Computed values

compound & case & method & remark & result \\
\hline
a-SiO2 with an OH site density of 4.1 sites/nm² & reaction O-H* + WCl5 → O-WCl4* + HCl at a full inhibitor layer of acetic acid (bound by AcOH + OH* → C2H3O2* + H2O; 3.4 per nm²), in-plane cell area 1.45 nm², pressure of the gas 10 Pa & transition-state theory on optB88-vdW//r²SCAN+rVV10 & not checked against measurements; one patch of a glass that a learned potential made; the slab has a lower form; with estimated vibrations & log10 k_fwd (k_fwd in s⁻¹, adsorbed reactant) at 400 °C -6.2 \\
a-Al2O3 with an OH site density of 7.2 sites/nm² & reaction O-H* + HfCpCl3 → O-HfCl3* + CpH (HfCpCl3 = trichloro(cyclopentadienyl)hafnium), in-plane cell area 1.11 nm², pressure of the gas 10 Pa & transition-state theory on optB88-vdW//r²SCAN+rVV10 & r2SCAN+rVV10 missed its lab check on sticking probabilities; a higher saddle may lie on the way; includes a surface proton's move; one patch of a glass that a learned potential made; other bonds change too; the slab has a lower form; with estimated vibrations & log10 k_fwd (k_fwd in s⁻¹, adsorbed reactant) at 250 °C 2.5 \\
amorphous Si3N4 with 4.3 NH2 and 4.3 NH per nm² & reaction [C2H3O2]* + Hf(NEtMe)4 → NEtMe* + [C2H3O2]Hf(NEtMe)3 (Hf(NEtMe)4 = tetrakis(ethylmethylamido)hafnium) at a full inhibitor layer of acetic acid (bound by AcOH + NH2* → C2H3O2* + NH3; 4.3 per nm²), 1.16 nm² cell, gas at 10 Pa & transition-state theory on optB88-vdW//r²SCAN+rVV10 & not checked against measurements; crowded by its periodic images; from a constrained structure, not a true saddle; its edge-sharing tetrahedra may be unusually reactive; one patch of a glass that a learned potential made; the slab has a lower form; with estimated vibrations & log10 k_fwd (k_fwd in s⁻¹, adsorbed reactant) at 250 °C -17.0 \\
a-HfO2 with an OH site density of 6.7 sites/nm² & reaction RuCpEt(CO)2 → Ru(C5H5)(CO)2* + Et* (RuCpEt(CO)2 = dicarbonyl(cyclopentadienyl)(ethyl)ruthenium), in-plane cell area 1.19 nm², pressure of the gas 10 Pa & transition-state theory on HSE06-D3(BJ)//r²SCAN+rVV10 & r2SCAN+rVV10 missed its lab check on sticking probabilities; a lower path may exist; a structure isn't fully relaxed; one patch of a glass that a learned potential made; the saddle may be that of another motion; with estimated vibrations & log10 k_fwd (k_fwd in s⁻¹, adsorbed reactant) at 250 °C -13.1 \\